Computed values

At the r2SCAN + transition-state theory level, V_O defect in amorphous In-Ga-Zn oxide, In/Ga/Zn = 2/1/1 (mean value over samples) (remark: a learned potential made the glass; not checked against measurements) shows a log10 of the defect's diffusivity in cm²/s (charge +2, at 100 °C) of -19.3, a log10 of the defect's diffusivity in cm²/s (charge +2, at 200 °C) of -15.5, a log10 of the defect's diffusivity in cm²/s (charge +2, at 300 °C) of -13.1 and a log10 of the defect's diffusivity in cm²/s (charge +2, at 400 °C) of -11.4.
At the LDA level, La-doped wurtzite Ga0.75Sc0.25N with La on 2.08% of cation sites (0 GPa, Ga35Sc12LaN48 quasirandom supercell, single configuration) (remark: not checked against measurements) shows a static permittivity perpendicular to c (at fixed strain) of 11.10 and a static permittivity along c (at fixed strain) of 13.50.
At the HSE06 level, an N vacancy near the interface of SiO2 on GaN(1-100) (0.6 Å into the GaN from interface 2, at a site bonded to 3 Ga + 1 Si) (remark: one site in one model; the defect moves or rebonds away from this site) shows a net spin moment (charge state +2) of 1 μB, a shortest distance across the vacancy, Si-Ga (charge state +2) of 3.10 Å and a largest Hirshfeld spin of one atom, on Ga (charge state +2) of 0.55 μB.
According to RPBE//rev-vdW-DF2, an adlayer of N(CH3)2 on Al/Ni-terminated NiAl(110) (0.94 nm² cell) (remark: not checked against measurements; the surface itself rearranges; at best metastable in rev-vdW-DF2; a forced packing, past saturation) has a mean formation energy per adsorbate (7.5 per nm², against CH4(g), NH3(g) and H2(g)) of 4.54 eV.